Computed values

## periclase (MgO), H$_{i}$, spin-polarized, total moment 0 μB at charge state +1 and 1 μB at charge state 0
HISS + one-dimensional multiphonon theory with HSE06 coupling results
remark: one charge is never the lowest (negative U); one vibration describes it poorly; from an extrapolated curve; other routes probably dominate; such values missed their lab check badly, and real capture can be far faster
direct multiphonon capture cross-section at 300 K (electron capture at charge +1): 8.3e-18 cm²

## Si(100)-(2×1), with one I on each dimer atom, etch step (*Si)2(*SiI)SiI + MeOH(g) → (*Si)2(*SiI)Si(OCH3) + HI(g) (MeOH replacing I), 1.18 nm² cell
r2SCAN+rVV10 results
remark: this method missed its lab check on barriers; includes the strain of a crowded layer
activation barrier (from the adsorbed state): 1.76 eV
transition-state energy (relative to the separated reactants): 1.51 eV
overall barrier (largest rise from any state to a later one, desorption included): 1.76 eV

## HfZrO$_{4}$ [#7], Ag$_{Hf}$, spin-polarized, total moment 1 μB at charge state 0 and 0 μB at charge state -1
HSE06 results
mass-weighted displacement ΔQ between the charge states (0/-1): 2.40 amu^½ Å
largest displacement of an atom between the charge states (0/-1): 0.23 Å

## Ru [P63/mmc], randomly placed V atoms on Ru sites, 3.1 per 100 lattice sites
PBEsol results
root-mean-square displacement of the atoms from their lattice sites: 0.01 Å
largest principal strain against the perfect crystal at equal volume (in any cell, uncertain by up to 2 points): 0.1 %

## one F atom on free-standing monolayer h-BN with a four-atom hole (one N and its three neighbours)
HSE06-D3(BJ) on r2SCAN+rVV10 geometries results
remark: r2SCAN+rVV10 missed the one such barrier measured; bonds of the sheet break open; a lower site may be missing; only between two bound sites, not for getting free; leaving the opening costs more; partly strain, at r2SCAN+rVV10's lattice constant
barrier to pass through the sheet from where it lands: 0.66 eV

## non-crystalline In–Ga–Zn oxide with [In]:[Ga]:[Zn] = 2:1:2, In atom (bonded to 5 O; to 4 O without the defect; 3.89 Å from the defect) at an O vacancy (charge +2; the missing O was bonded to 2 In, 1 Ga and 1 Zn; nearest metals Ga at 1.6 Å, Zn at 2.1 Å, In at 2.6 Å, In at 2.8 Å and Zn at 3.4 Å)
LAK on r2SCAN geometries results
remark: such values missed their lab check, which had only other elements; a learned potential made the glass
quadrupole coupling C_Q of ¹¹⁵In: -358 MHz

## clean AlN(10$\bar{1}$0) surface, Cl atom (bonded to Ta) of intact adsorbed TaCl5, surface coverage 1.08 nm⁻²
HSE06 ΔSCF on r2SCAN+rVV10 geometries results
remark: not checked against measurements; partly dissociated, with a bond stretched by over 18%; at best metastable, as a reacted form is lower
core-level Cl 2p3/2 binding-energy shift (relative to Cl bonded to Ta in gaseous TaCl5, a mean over 5 such atoms): -2.77 eV

## indium gallium oxide (amorphous, 1 In per 2 Ga), O atom (bonded to 1 In and 2 Ga; 2.84 Å from the defect) at an O vacancy (charge +2; the missing O was bonded to 2 In and 1 Ga; nearest metals Ga at 2.1 Å, In at 2.2 Å, In at 2.4 Å, Ga at 2.9 Å and Ga at 3.4 Å)
r2SCAN results
remark: such values missed their lab check; a learned potential made the glass
quadrupole coupling C_Q of ¹⁷O: 4.69 MHz
field-gradient asymmetry η: 0.57

## amorphous GeSe2, one HCl molecule, at one cell's lowest site, centred 3.51 Å from the nearest atom of the undisturbed glass, closest contact H to Se 2.40 Å
r2SCAN on r2SCAN+rVV10 geometries results
remark: not checked against measurements; a learned potential made the glass
solution energy (from the free gas, negative if bound): -0.23 eV

## antipolar orthorhombic (Pbca) HfO$_{2}$ doped with 12.5 cat.% Ce, coherent with the (111) plane of the polar phase at +2% biaxial strain, in its own most stable orientation, one SQS supercell (Hf$_{28}$Ce$_{4}$O$_{64}$)
HSE06 on r2SCAN+rVV10 geometries results
remark: not checked against measurements
highest filled level relative to the polar Pca21 film's (aligned at the anions): -0.05 eV
lowest empty level relative to the polar Pca21 film's (aligned at the anions): 0.02 eV

## bare aluminum (111) substrate, band of the skeletal bend at N bonded to two Al and two C (mixed with the symmetric Al-N stretch of N bonded to two Al and two C; one mode per cell) at the reacting site after the step SiMe3* → SiMe2* + Me* (earlier: SiMe3(NMe2) dissociates at its bond to NMe2), 1.1 nm² surface cell
PBEsol results
remark: not checked against measurements; the product may have lower forms
infrared intensity (per cell, field normal to the surface): 2.4 km/mol

## interfacial Ca in the Cu(111)/Si$_{3}$N$_{4}$(0001) coincidence interface (beta polymorph of Si$_{3}$N$_{4}$), one solute per 0.50 nm² of interface, lattice-matched at 9:1 surface cells with a 0° twist, mismatch strain of -0.3% and -0.3% taken up by Si$_{3}$N$_{4}$
RPBE results
remark: the same calculation in r2SCAN missed its lab check; an idealized interface, with no sites tried inside the Si3N4; the conductor would break within itself first; the fracture surfaces are metastable; includes a transfer of charge that parted faces wouldn't have
Rice-Wang change in the work of separation per solute atom (negative if embrittling) (solute on the Si3N4 fracture surface): -1.46 eV

## an extra C atom in amorphous Ti35Si22N43, in one cell, at the highest saddle of the easiest endless path, with nearby atoms Si 1.77, Ti 1.94, Ti 1.98 Å away
r2SCAN results
remark: a learned potential made the glass
Bader charge of C: -1.86 e
rough partial volume of C: 13.1 Å³
change in the cell's magnetic moment on adding C: -2.04 μB
largest displacement of a host atom (one of Si): 0.88 Å

## monolayer H-WTe$_{2}$ on a monolayer of polar CuInP$_{2}$S$_{6}$, √3×√3 on 1×1 cells, rotated by 30°, the polar layer strained to fit, the polar layer's dipole away from H-WTe2, which lies on its side without the Cu
optB86b-vdW results
remark: not checked against measurements
valence band maximum relative to the vacuum above: -4.873 eV
conduction band minimum relative to the vacuum above: -4.600 eV

## Si$_{3}$Ge (P-4m2) doped with selenium to 7.5×10²⁰ cm⁻³ (2.08% of the silicon sites), ordered alloy, periodic neutral dopants, site beside 2 Si and 2 Ge, undoped r2SCAN lattice, site symmetry mm2, no SOC
HSE06 on r2SCAN geometries results
remark: not checked against measurements
computed band gap of the undoped host: 0.908 eV

## polar Pca2₁ phase of ZrO$_{2}$ with 6.25 cat.% Ge and 6.25 cat.% Sn, zero pressure, one Zr$_{28}$Ge$_{2}$Sn$_{2}$O$_{64}$ SQS
LDA results
remark: not checked against measurements
mean optical permittivity: 5.40

## indium zinc oxide (amorphous, 5 In per 1 Zn), O atom (bonded to 3 In and 1 Zn; 3.87 Å from the defect) at an O vacancy (charge +2; the missing O was bonded to 4 In; nearest metals In at 1.8 Å, In at 2.4 Å, In at 2.9 Å, In at 3.0 Å and Zn at 3.2 Å)
HSE06 on r2SCAN geometries results
remark: such values missed their lab check; a learned potential made the glass
quadrupole coupling C_Q of ¹⁷O: 2.03 MHz

## free-standing (101) slab of tetragonal (P42/nmc) ZrO$_{2}$ with 6 cation layers, unpassivated, 1 substitutional La on Zr and 1 F on O per 45 Å² cell in cation layer 2 from the surface, orientation indexed to a = 3.6 Å, b = 3.6 Å, c = 5.2 Å
PBEsol on r2SCAN+rVV10 geometries results
remark: the same calculation in r2SCAN+rVV10 missed its lab check
segregation energy from the film's middle (negative if favorable): -0.408 eV per La

## wurtzite GaN with Ca on 8.33% of the cation sites and Si on 8.33% of the cation sites, (0001) film at 0% biaxial strain, one quasi-random Ga40Ca4Si4N48 cell
LDA results
remark: not checked against measurements
lattice constant a: 3.176 Å
lattice constant c: 5.173 Å

## indium zinc oxide (amorphous, 1 In per 3 Zn), O atom (bonded to 1 In and 2 Zn; to 1 In and 3 Zn without the defect; 3.43 Å from the defect) at an O vacancy with one H 3.2 Å away (charge -1; as H on metal; the missing O was bonded to 4 Zn; the metals nearest to the vacant site are Zn at 1.5 Å, Zn at 1.6 Å, Zn at 2.0 Å, Zn at 2.7 Å and Zn at 3.2 Å)
r2SCAN results
remark: not checked against measurements; a learned potential made the glass; it may ionize in a larger cell; metals trap two of the electrons, and in HSE06 such forms are almost never as stable as charge +1; without the cell's charged background, about 0.2 eV higher per unit of positive charge; with the core hole its sign may differ
initial-state O 1s binding-energy shift (relative to its element's mean in the defect-free film): -0.10 eV
initial-state O 1s binding-energy shift (relative to the same atom without the defect): -0.37 eV

## a free-standing (010) film of 2 cation layers cut from polar orthorhombic (Pca21) HfO2, polar axis c, in-plane lattice relaxed, with areas as cut, bare
PBEsol on r2SCAN+rVV10 geometries results
remark: not checked against measurements; the film left that phase as it relaxed, and what it became depends on the search
excess energy per surface area (mean of both faces, relative to the crystal): 0.785 J/m²
energy relative to the bulk monoclinic (P21/c) phase: 704.8 meV per cation

## Ti [P63/mmc], dissolved Hf
optB86b-vdW on r2SCAN geometries results
remark: the same calculation in r2SCAN missed its lab check on differences between solutes; this route is in doubt
equilibrium activation energy of diffusion by vacancies, from its most stable site: 2.61 eV

## Si$_{3}$H$_{8}$* → SiH$_{3}$SiHSiH$_{3}$* + H* reaction on CO-precovered (6.2 CO/nm²) RuSi(110) of CsCl type with Ru/Si termination, supercell area of 0.97 nm²
rev-vdW-DF2 results
remark: the barrier may be too high, as the path starts above the reactants' lowest state
Si-H distance in the transition state (breaking bond): 3.32 Å
magnitude of the transition state's imaginary frequency (rigid slab): 392 cm-1
net Bader charge on the adsorbate in the transition state: -0.23 e
zero-point correction to the forward barrier: -0.02 eV

## initially clean Cu(110) with 11.2 Cl atoms added per nm², recoil ejection of Cu from the surface, kick along the outward normal to Cu, 3 Cu-Cu and 3 Cu-Cl bonds to the surface, 0.84 Å below the highest atom, 0.72 nm² cell at 0 K
r2SCAN+rVV10 on r2SCAN geometries results
remark: the same calculation in r2SCAN missed its lab check on differences between elements' cohesive energies
frozen-atom removal energy (to take neutral Cu far away with every atom frozen): 5.36 eV

## polar Pca2₁ phase of HfO$_{2}$ with 12.5 cat.% Sc and 6.25 cat.% Mo, cell relaxed to zero stress, single Hf$_{26}$Sc$_{4}$Mo$_{2}$O$_{64}$ SQS, all units switched together through Pbcm, oxygen penetrating the cation planes
PBEsol results
remark: not checked against measurements
switching barrier: 171.3 meV per formula unit
energy of the reversed state relative to the start, with the dopants left in place: -0.1 meV per formula unit
spontaneous polarization (half the charge switched along c): 71.5 μC/cm²

## initially bare α-Al2O3(1-102), after replacing 6.6 O per nm² by 2 Cl each, reaction O(surface) + Cl2(g) → 2 Cl(surface) + 1/2 O2(g), 1.22 nm² cell
HSE06//r2SCAN+rVV10 results
remark: not checked against measurements; a rebuilt layer, which a real surface needn't reach
mean reaction energy (from zero up to this coverage): 0.22 eV

## diamond(111), with one H on each top C atom, after replacing 9.1 H per nm² by F, removal of one surface atom as CF4(g), 0.88 nm² cell
rev-vdW-DF2//r2SCAN+rVV10 results
remark: not checked against measurements; an upper bound
removal energy (at the easiest site found, with any ligands taken from the surface): 8.62 eV

## (0001)-oriented β-Si$_{3}$N$_{4}$ with 6.0 NH$_{2}$ and 6.0 NH surface species per nm², band of the N-C stretch of CH3 bonded to N (mixed with the C-C stretch of CH3 bonded to C; the lower in wavenumber of 2 such; one mode per cell) at the reacting site before the step N-Hf(NH2)(NEtMe)2* + NH3 → N-Hf(NH2)2(NEtMe)* + HNEtMe (earlier: Hf(NEtMe)4 binds at N-H and loses NEtMe as HNEtMe, then NH3 replaces the grafted group's NEtMe with NH2, releasing HNEtMe), 1.5 nm² surface cell
r2SCAN+rVV10 results
mean length of the stretching bonds: 1.451 Å
Cartesian force constant between the bond's two atoms (along the bond): 19.6 eV/Å²
share of the named motion in the band: 35 %

## ligand redistribution Ni(CH$_{2}$CHCH$_{2}$)$_{2}$(g) + GeH$_{4}$(g) → NiH(CH$_{2}$CHCH$_{2}$)(g) + GeH$_{3}$CH$_{2}$CHCH$_{2}$(g)
PBE0-D3(BJ)//ωB97X-D3(BJ) results
remark: not checked against measurements; the saddle lies below the separated products
activation enthalpy at 298 K (from separated reactants, singlet path): 73.4 kJ/mol

## α-CaF$_{2}$, Ca-vacancy-assisted migration of Ca-site Ni, path: the lowest for long-range travel, charge -2
HSE06 results
remark: a rival form or path lies close; the supercell may bias an open shell's anisotropy; not checked against measurements
slope of the migration barrier with tensile biaxial strain in the (001) plane (minimum over orientations): -168 meV/%
slope of the migration barrier with tensile biaxial strain in the (001) plane (maximum over orientations): -12 meV/%
slope of the migration barrier with tensile strain under uniaxial stress along [110] (minimum over orientations): -81 meV/%
slope of the migration barrier with tensile strain under uniaxial stress along [110] (maximum over orientations): 75 meV/%

## Ga3AlP4 [P-43m], interstitial Si, an ordered alloy
r2SCAN with HSE06 band edges results
remark: a lower state may be missing; the guest may have taken a host atom's site
transition level above valence band (+2/0): 1.10 eV
transition level below conduction band (+2/0): 1.19 eV
transition level above valence band (0/-2): 1.98 eV
transition level below conduction band (0/-2): 0.31 eV

## surface reaction HfNBr$_{2}$* + H* ⟶ HfNBr* + HBr* on the Hf/N-terminated HfN(100) slab
optB88-vdW//rev-vdW-DF2 results
remark: the same calculation in rev-vdW-DF2 missed its lab check; freeing the products takes more than this barrier; a much lower path may exist; the path's real top is probably higher; only an estimate, as no saddle converged; a reactant or product has no intact minimum
activation barrier from the separately adsorbed reactants: 3.23 eV